Calculated properties

hydrogen-free a-SiOC containing 9 at.% carbon (Si42C10O64 cell), reaction Si-O + HF → Si-F + H-O of one molecule with one Si-O bond, at the TS for cleavage of one typical Si–O bond (length 1.61 Å, Si–O–Si angle 122°, Si center bound to 4 O, departing O to 2 Si) / r2SCAN+rVV10 (remark: the glass is a bond-switching model; the attacked bond doesn't fully break) / Bader charge of the attacked Si 3.26 e / Bader charge of the leaving O -1.57 e / Bader charge of the molecule's F -0.80 e / Bader charge of the transferred H 0.70 e
densified amorphous SiO2, reaction Si-O + HF → Si-F + H-O of one molecule with one Si-O bond, at one 1.65 Å bond picked for a low transition state, with the attacked Si bonded to 4 O, and the leaving O to 2 Si at an angle of 123° to the bond, at the transition state / r2SCAN+rVV10 (remark: the glass is a bond-switching model) / Bader charge of the attacked Si 3.27 e / Bader charge of the leaving O -1.59 e / Bader charge of the molecule's F -0.81 e / Bader charge of the transferred H 0.75 e
a-SiOCN containing 11 at.% H (Si40O40N18C10H14 cell), reaction Si-O + NH3 → Si-NH2 + H-O of one molecule with one Si-O bond, at one 1.63 Å bond picked as typical, with the attacked Si bonded to 1 O, 2 N and 1 C, and the leaving O to 2 Si at an angle of 114° to the bond, before the molecule comes / r2SCAN+rVV10 (remark: the glass is a bond-switching model) / Bader charge of the attacked Si 3.05 e / Bader charge of the leaving O -1.63 e
amorphous Si2N2O, reaction Si-O + NH3 → Si-NH2 + H-O of one molecule with one Si-O bond, at one 1.64 Å bond picked as typical, with the attacked Si bonded to 1 O and 3 N, and the leaving O to 2 Si at an angle of 114° to the bond, in the product / r2SCAN+rVV10 (remark: a learned potential made the glass; other bonds change too; the attacked bond doesn't fully break) / Bader charge of the attacked Si 3.12 e / Bader charge of the leaving O -1.56 e / Bader charge of the molecule's N -1.66 e / Bader charge of the transferred H 0.68 e
Si27C18O45H54 model of organosilicate glass (SiCOH) with a methyl-to-silicon ratio of 2:3, reaction Si-O + H2S → Si-SH + H-O of one molecule with one Si-O bond, at one 1.64 Å bond picked for a low product, with the attacked Si bonded to 3 O and 1 C, and the leaving O to 2 Si at an angle of 134° to the bond, before the molecule comes / r2SCAN+rVV10 (remark: the glass is a bond-switching model) / Bader charge of the attacked Si 3.15 e / Bader charge of the leaving O -1.64 e
methyl-terminated OSG (SiCOH) with Me/Si = 1.0 (Si22C22O33H66 cell), reaction Si-CH3 + H2O → Si-OH + CH4 of one molecule with one Si-CH3 bond, one bond picked for low TS energy, initial length 1.84 Å, attacked Si coordination: 3 O + 1 C, leaving C coordination: 3 H + 1 Si (111°, 111°, 112° to the bond), values for the product / r2SCAN+rVV10 (remark: the glass is a bond-switching model) / Bader charge of the attacked Si 3.25 e / Bader charge of the molecule's O -1.48 e
amorphous SiCN:H dielectric whose H atomic fraction is 39% (represented by Si36N22C28H54), reaction Si-N + NH3 → Si-NH2 + H-N of one molecule with one Si-N bond, at one 1.72 Å bond picked as typical, with the attacked Si bonded to 2 N and 2 C, and the leaving N to 3 Si at angles of 113° and 121° to the bond, with the molecule beside it, before it reacts / r2SCAN+rVV10 (remark: the glass is a bond-switching model) / Bader charge of the attacked Si 2.95 e / Bader charge of the leaving N -2.33 e / Bader charge of the molecule's N -1.18 e / Bader charge of the transferred H 0.40 e
Si-rich hydrogenated amorphous silicon nitride (a-SiN:H, 13 at.% H, Si52N56H16 supercell), reaction Si-N + H2 → Si-H + H-N of one molecule with one Si-N bond, at one 1.79 Å bond picked as typical, with the attacked Si bonded to 1 H, 2 N and 1 Si, and the leaving N to 3 Si at angles of 108° and 115° to the bond, with the molecule beside it, before it reacts / r2SCAN+rVV10 (remark: the glass is a bond-switching model) / Bader charge of the attacked Si 2.05 e / Bader charge of the leaving N -2.29 e / Bader charge of the molecule's attacking H 0.00 e / Bader charge of the transferred H -0.04 e
a-SiBCN containing 8 at.% H (Si28B24N54C8H10 cell), reaction Si-C + NH3 → Si-NH2 + H-C of one molecule with one Si-C bond, initial state with the molecule beside one typical 1.82 Å bond, which joins the target Si (neighbors: 3 N, 1 C) to the leaving C (neighbors: 2 B, 2 Si, angles to this bond 104°, 111° and 119°) / r2SCAN+rVV10 (remark: the glass is a bond-switching model; other bonds change too) / Bader charge of the attacked Si 3.06 e / Bader charge of the leaving C -2.63 e / Bader charge of the molecule's N -1.52 e / Bader charge of the transferred H 0.46 e
amorphous Si4O5N2, reaction Si-N + HF → Si-F + H-N of one molecule with one Si-N bond, at one 1.73 Å bond picked as typical, with the attacked Si bonded to 2 O and 2 N, and the leaving N to 3 Si at angles of 107° and 129° to the bond, with the molecule beside it, before it reacts / r2SCAN+rVV10 (remark: a learned potential made the glass) / Bader charge of the attacked Si 3.18 e / Bader charge of the leaving N -2.31 e / Bader charge of the molecule's F -0.78 e / Bader charge of the transferred H 0.74 e
hydrogenated amorphous silicon carbide (SiC:H) with 42% H (modelled as Si40C44H60), reaction Si-Si + HCl → Si-Cl + H-Si of one molecule with one Si-Si bond, at one 2.49 Å bond picked for a low product, with the attacked Si bonded to 1 H, 2 C and 1 Si, and the leaving Si to 3 C and 1 Si at angles of 98°, 107° and 135° to the bond, before the molecule comes / r2SCAN+rVV10 (remark: the glass is a bond-switching model) / Bader charge of the attacked Si 2.13 e / Bader charge of the leaving Si 1.84 e
OH-containing amorphous SiO2 (OH/Si molar ratio 1/6, cell composition Si36O75H6), reaction Si-O + HCl → Si-Cl + H-O of one molecule with one Si-O bond, at one 1.61 Å bond picked for a low product, with the attacked Si bonded to 4 O, and the leaving O to 2 Si at an angle of 141° to the bond, before the molecule comes / r2SCAN+rVV10 (remark: the glass is a bond-switching model) / Bader charge of the attacked Si 3.27 e / Bader charge of the leaving O -1.64 e
OSG (SiCOH) with a Si-CH2-Si to Si-O-Si ratio of 1:3 (Si32C16O48H32 cell), reaction Si-C + H2 → Si-H + H-C of one molecule with one Si-C bond, transition state for one representative 1.88 Å Si–C bond, attacked Si coordinated by 2 O and 2 C, leaving C by 2 H and 2 Si at 107°, 108° and 118° to that bond / r2SCAN+rVV10 (remark: the glass is a bond-switching model; other bonds change too) / Bader charge of the attacked Si 3.04 e / Bader charge of the leaving C -1.13 e / Bader charge of the molecule's attacking H -0.50 e / Bader charge of the transferred H 0.06 e
glassy Al2SiO5, reaction Si-O + NH3 → Si-NH2 + H-O of one molecule with one Si-O bond, reactant complex at one typical site, bond length 1.61 Å, attacked Si bound to 4 O, leaving O bound to 1 Si and 1 Al with a bond angle of 150° / r2SCAN+rVV10 (remark: a learned potential made the glass; other bonds change too) / Bader charge of the attacked Si 3.24 e / Bader charge of the leaving O -1.64 e / Bader charge of the molecule's N -1.41 e / Bader charge of the transferred H 0.46 e
P-doped silica glass (PSG, atomic P/Si = 1/8, Si32P4O74 supercell), reaction Si-O + NH3 → Si-NH2 + H-O of one molecule with one Si-O bond, at one 1.65 Å bond picked for a low transition state, with the attacked Si bonded to 4 O, and the leaving O to 1 P and 1 Si at an angle of 153° to the bond, before the molecule comes / r2SCAN+rVV10 (remark: the glass is a bond-switching model) / Bader charge of the attacked Si 3.27 e / Bader charge of the leaving O -1.61 e
amorphous hydrogenated silicon nitride (SiN:H) with 20 atomic percent hydrogen (simulation cell Si44N62H26), reaction Si-N + CH3OH → Si-OCH3 + H-N of one molecule with one Si-N bond, at one 1.74 Å bond picked as typical, with the attacked Si bonded to 1 H and 3 N, and the leaving N to 3 Si at angles of 111° and 126° to the bond, with the molecule beside it, before it reacts / r2SCAN+rVV10 (remark: the glass is a bond-switching model) / Bader charge of the attacked Si 3.01 e / Bader charge of the leaving N -2.32 e / Bader charge of the molecule's O -1.22 e / Bader charge of the transferred H 0.64 e